{"formula": "ScIn2AlN4", "sg": "Amm2", "case": "Mg substituting for Sc, 1 in 4", "xc": "DFT (r2SCAN)", "a-axis length [angstrom]": 3.379, "b-axis lattice constant [angstrom]": 6.849, "c-axis length [angstrom]": 9.546, "mean dopant–neighbour distance over the 4 closest atoms [angstrom]": 2.069, "lattice volume change on a per-atom basis [%]": -0.520}
{"formula": "monoclinic CsCr₅Se₈", "sg": "No. 12", "xc": "DFT (r2SCAN)", "a-axis length [angstrom]": 19.04, "b-axis lattice constant [angstrom]": 3.694, "c-axis length [angstrom]": 9.232}